First-principles data

Ru in #194, defect pair of aluminum and off-center fluorine, each replacing one ruthenium atom,, 96-site supercell, 3.60 Å apart, on lattice sites 4.27 Å apart, sharing 3 host neighbours, F beside 3 Ru by DFT (r2SCAN) → shortest F-Ru distance 2.13 Å, displacement of F off the lattice site 0.69 Å
a-In–Ga–Zn–O with cation ratio In:Ga:Zn = 1:1:2, Zn atom (bonded to 4 O; 2.41 Å from the defect) at interstitial H (charge -1; as a hydroxyl; nearest metals Zn at 2.4 Å, Zn at 2.5 Å, Zn at 2.6 Å, Zn at 2.7 Å and In at 2.8 Å) by DFT (r2SCAN) (remark: not checked against measurements; a learned potential made the glass; it may ionize in a larger cell; metals trap two of the electrons, and in HSE06 such forms are almost never as stable as charge +1; without the cell's charged background, about 0.2 eV higher per unit of positive charge; with the core hole its sign may differ) → initial-state Zn 1s binding-energy shift (relative to its element's mean in the defect-free film) 0.19 eV, initial-state Zn 1s binding-energy shift (relative to the same atom without the defect) 0.06 eV